Q: What does hybrid DFT (HSE06) give for a Zn atom (bonded to 4 O at 1.95 to 2.17 Å and 1 F at 2.11 Å; bonded to the added F; 4.0 Å into the amorphous InGaZnO4 from the interface) at Sn on Ga's site with added F (charge 0; 2.8 Å into the amorphous InGaZnO4 from the interface) in a stack of amorphous Al2O3/amorphous InGaZnO4 heterostructure (remark: one small model of the interface; includes a wider rearrangement of the stack)?
A: The ground-state intrinsic atomic orbital (IAO) charge on the zinc atom is 1.55 e.